Crystal & Space group & System & Method & Result & lab value \\
\hline
NbTi₅C₆ & P-3m1, trigonal & - & MS-B86bl & electronic DOS in a window of about ±0.4 eV centered on the Fermi energy 0.206 states/eV per atom & - \\
ordered YAl₀.₅In₀.₅Cl₄ & P-1, triclinic & - & r2SCAN+rVV10 & formation enthalpy -2.0 eV per atom & - \\
K2LiSb & R3m & - & DFT-HSE06 & calculated band-gap energy 1.1 eV & - \\
AgCuSc2Se4 & I-42m & - & DFT-PBEsol & direction-averaged hole mass mh (harmonic mean) 1.097 m₀ & - \\
Ba2Sr4ZrO8 & I4/mmm & - & rigid-ion Morse (force field) & G_VRH 35.34 GPa; Young's modulus (Voigt–Reuss–Hill average) 89.55 GPa; max. Γ phonon freq. (computed cell) 667.9 cm-1; energy of mixing ΔE_mix (reference states: Sr₆ZrO₈ and Ba₆ZrO₈, both in space group Fm-3m) 27.08 meV atom⁻¹; Voigt-Reuss-Hill Poisson ratio ν_VRH 0.267; longitudinal sound velocity vl (polycrystalline) 4.746 km s⁻¹ & - \\
NbMo₂Cu & Ama2, orthorhombic & - & DFT-PBEsol & min. optical phonon freq. at Γ (imag. as negative) 55.09 cm-1 & - \\
CdGeP₂ chalcopyrite & - & +1% biaxial strain in the (001) plane & DFT-HSE06 & unit cell dimension a 5.820 Å; lattice constant c 10.72 Å; ρ_calc 4.520 g/cm3; mean nearest-neighbour (NN) spacing 2.401 Å; shortest center-to-vertex distance in the Cd coordination polyhedron 2.580 Å; longest Cd bond length in the first coordination shell 2.580 Å & unstrained CdGeP2 (chalcopyrite, I-42d): a = 5.741, c = 10.775 Å (298 K), density = 4.48 g/cm³ \\
Na₂SnF₆ & P-31m, trigonal & - & SG4 & bulk elastic modulus 40 GPa & - \\
Mg3CdSe2Te2 & R3m & - & DFT-r2SCAN & electron band mass 0.19 m₀ & - \\
AlB2-type MgB₂ & P6/mmm, hexagonal & +3% uniaxial strain along [11-20], other dimensions held & DFT-HSE06 & electronic DOS in a window of about ±0.2 eV centered on the Fermi energy 0.188 states/eV per atom; average vF 9.486 10⁵ m/s; strain-induced change in total energy 11.20 meV atom⁻¹; σ_uniaxial (tensile > 0) 12.81 GPa & - \\
Cs₂CaS₂ & Ibam, orthorhombic & - & optB88-vdW & cell volume per atom 38 Å³/atom & - \\
MoPtAl₂ & P4/mmm, tetragonal & - & optB88-vdW & cell volume per atom 15 Å³/atom & - \\